Simulation summary

compound & symmetry & system & functional & remark & result \\
\hline
amorphous Ta39Al14N47 with one Ta atom replaced by In & - & mean over sites & DFT (r2SCAN) & a learned potential made the glass & q_Bader(In) 0.71 e; Bader volume of In 16.6 Å^3; m_In 0 Bohr magnetons; shortest interatomic distance from In 2.27 Å \\
ZrSi2 & Cmcm & indium substituting for zirconium & DFT (r2SCAN) & - & In Bader charge 0.63 e; In site moment, m(In) 0 Bohr magnetons; relaxation volume ΔV_rel 8.5 Å^3; nearest In–Si separation 2.73 Å \\
IrO2 & P42/mnm & interstitial indium & DFT (r2SCAN) & - & In Bader charge 1.85 e; In site moment, m(In) 0 Bohr magnetons; relaxation volume ΔV_rel 16.7 Å^3; nearest In–O separation 2.05 Å; nearest In–Ir separation 2.49 Å \\
cubic In2O3 & - & defect pair of aluminum substituting for indium and tungsten substituting for indium, charge +3, on the In site with 6 O at 2.13 to 2.23 Å & DFT (r2SCAN) & - & Bader partial charge q on one indium atom lying 4.4 Å from the defect center 1.93 e; Bader partial charge q on one indium atom lying 4.5 Å from the defect center 1.93 e; Bader partial charge q on one indium atom lying 4.9 Å from the defect center 1.93 e \\